Task: estimate the PET-OMat-S+D3(BJ) (machine-learned potential) result for K2TiH6 (P-62m).
Answer: lowest zone-centre optic mode frequency (negative when imaginary) 113.7 cm^-1

Q: What does mBJ give for FrTl2TaO4 (I-42m)?
A: The CBM effective mass is 0.51 m₀.

Q: What does HSE06 hybrid DFT give for TlBiTe2 (R3m)?
A: The formation energy is -0.33 eV/atom.

Q: What does SevenNet-0 (machine-learned potential) give for Ca2Pd3Ga (R-3m)?
A: The atomic volume is 19.2 Å³ per atom.

Task: estimate the DFT-LDA result for ordered Cs0.5K0.5InPb (P4mm) (+3.38% shear strain between [100] and [001]).
Answer: calculated bandgap 0.00 eV

Task: estimate the HSE06 hybrid DFT result for Ti4RuPd (P4/mmm).
Answer: lowest zone-centre optic mode frequency (negative when imaginary) 105.7 cm^-1

Task: estimate the PET-OMAD-S (machine-learned potential) result for RuSbAs (P21/c).
Answer: K0 117 GPa

Task: estimate the DFT (PBEsol) result for Cs2AgAs (Cmcm) (+4.5% biaxial strain in the (001) plane, other dimensions held) (remark: without LO-TO splitting).
Answer: highest Γ-point phonon frequency 209 cm^-1